Sn3ZrS8 in P2/m was studied in PET-OMat-S+D3(BJ) (machine-learned potential), where its compression modulus equals 39 GPa.
ordered Sr0.375Ca0.625 in I4/mmm was studied in PBE (remark: doubtful: differences from other cells or methods may come from unequal k-meshes, smearings or other settings), where its compression modulus equals 15 GPa.
Within GFN1-xTB (tight binding), ordered PbTe0.25Se0.75 in Pm-3m is found to have a compression modulus of 98 GPa.
Measurements on InSb (F-43m) find a bulk modulus of 47 GPa (zincblende). zincblende indium antimonide in F-43m was studied in PBE, where its compression modulus equals 37 GPa.
Within MACE-MPA-0+D3(BJ) (machine-learned potential), LiNa2Sb in P63mc is found to have a compression modulus of 10 GPa.
Within PBEsol, AuK2RbO in P4/mmm is found to have a compression modulus of 21 GPa.
Y2La2N3F3 in Pm was studied in SevenNet-l3i5 (machine-learned potential), where its compression modulus equals 85 GPa.
ordered Sn0.5Si0.25Ge0.25O2 in Immm was studied in MACE-MPA-0 (machine-learned potential), where its compression modulus equals 204 GPa.